Computed values

compound, space group, case, functional, remark, result
In3Ga3As2P4, Cm, -, HSE06, doubtful: it includes the strain energy of another functional's geometry, ΔH_mix relative to InGaAs₂ (R3m) and InGaP₂ (R3m) 3.685 meV atom⁻¹
BiPO4, Cmcm, "(001) surface, 10.8 Å film", PBEsol, -, CBM depth below vacuum 3.4 eV
HfZrZn, -, "(110) thin film, ~9 Å thick, outermost Zn replaced by Mg", PBEsol, -, computed E_gap 0.0 eV
ordered PdSe₁.₂₅S₀.₇₅, No. 146, -, PET-OMAD-S (machine-learned potential), -, Debye temperature from elastic constants 208.6 K
MoN, No. 194, "oxygen replacing nitrogen (O_N), O doping level: 6.25%", vdW-DF-cx, -, density of states within about 0.4 eV of the Fermi energy 0.462 states/eV per atom
ordered Zr₀.₅Ti₀.₅Si(010) surface, No. 31, 20.3 Å slab, r2SCAN, -, work function 2.5 eV
ordered Sn₀.₅Ge₀.₅O₂(010) surface, No. 65, 9.8 Å slab, rigid-ion Morse (force field), -, surface energy σ 1.9 J m-2
NaMg₄Sc, No. 216, "neutral magnesium on the scandium site (Mg_Sc), 24 atoms/cell", PBEsol, -, mean radial displacement of the defect's first coordination shell (positive outward) 0.020 Å; max. displacement of host atoms 0.040 Å